First-principles data

formula & symmetry & case & functional & remark & result \\
\hline
α-gallium sesquioxide & R3̄c & Ga-site vanadium & DD-RSH-CAM & this method missed its lab check & maximum stable charge state, q_max 2 e; lowest stable net charge -1 e \\
rhombohedral Bi2Se3 & R-3m & interstitial Li & DD-RSH-CAM & a lower state may be missing; this method missed its lab check & maximum stable charge state, q_max 1 e; lowest stable net charge 0.00 e \\
rhombohedral lanthanum aluminium oxide & - & La-site Si & DD-RSH-CAM & this method missed its lab check & maximum stable charge state, q_max 1 e; lowest stable net charge -1 e \\
ordered Mg₀.₂₅Zn₀.₇₅Se & P4̄3m & Se-site F, atomically ordered alloy & r2SCAN with HSE06 band edges & this method missed its lab check & maximum stable charge state, q_max 1 e; lowest stable net charge -1 e \\
ordered Mg₀.₁₂₅Zn₀.₈₇₅Se & F4̄3m & Mg-site Ru, atomically ordered alloy & DD-RSH-CAM & - & maximum stable charge state, q_max 2 e; lowest stable net charge -1 e \\
Ga3AlP4 & P-43m & Fe on Ga's site, an ordered alloy & r2SCAN with HSE06 band edges & a further charge may be stable; this method missed its lab check & maximum stable charge state, q_max 0.00 e \\
α-diantimony tritelluride & - & Sb-site Cd & HSE & this method missed its lab check & maximum stable charge state, q_max 0.00 e; lowest stable net charge -1 e \\
ordered In₀.₂₅Al₀.₇₅P & P4̄3m & In-site Nb, atomically ordered alloy & HSE & - & maximum stable charge state, q_max 2 e \\
rhombohedral YOF & R-3m & Sr on Y's site & r2SCAN with HSE06 band edges & a further charge may be stable; this method missed its lab check & maximum stable charge state, q_max 1 e; lowest stable net charge -1 e \\
Al2SbAs & P-4m2 & Nb on Al's site, an ordered alloy & HSE & - & maximum stable charge state, q_max 1 e; lowest stable net charge 0.00 e \\
cubic zinc telluride & - & Zn-site Nb & DD-RSH-CAM & a further charge may be stable & maximum stable charge state, q_max 1 e \\
ordered Ga₀.₅Al₀.₅Sb & P4̄m2 & Ga-site K, atomically ordered alloy & DD-RSH-CAM & a further charge may be stable & maximum stable charge state, q_max 0.00 e; lowest stable net charge -2 e \\